Calculations on Li_i× in MgPb6S7 in No. 2 (relative to the pure elements, supercell of 28 atoms) with OFR2 (remark: doubtful: it includes the strain energy of another functional's geometry) yield a formation energy of -0.19 eV.
Calculations on Va_Se× (site 4 of 7) in HfSn3SSe7 in No. 156 (relative to the pure elements, supercell of 36 atoms) with r²SCAN+D3(BJ) yield a formation energy of 1.54 eV.
Calculations on Va_Mo× (site 3 of 4) in Zr4Mo4CN7 in No. 6 (relative to the pure elements, supercell of 32 atoms) with GGA-PBEsol yield a formation energy of 2.20 eV.
Calculations on Va_Cu× in RuNiCuAl3 in No. 156 (relative to the pure elements, supercell of 36 atoms) with r²SCAN yield a formation energy of 0.39 eV.
With SevenNet-l3i5+D3(BJ) (machine-learned potential), we obtain for Va_H× in SrHOI in No. 186 (relative to the pure elements, supercell of 32 atoms) a formation energy of 2.08 eV.
Calculations on N_C× (next to 4 Hf and 2 Zr) in HfZrCN in No. 99 (relative to the pure elements, supercell of 48 atoms) with vdW-DF3-opt1 (remark: doubtful: it includes the strain energy of another functional's geometry) yield a formation energy of -2.04 eV.
With LDA, we obtain for a neutral Na-on-Hg antisite in NaHgSe in C2/m (24-atom cell, from the pure elements) (remark: doubtful: it includes the strain energy of another functional's geometry) a formation energy of -0.19 eV.
With r²SCAN+D3(BJ)-ATM, we obtain for a neutral Sc-on-Au antisite in YScAuAg in F-43m (32-atom cell, from the pure elements) a formation energy of 2.39 eV.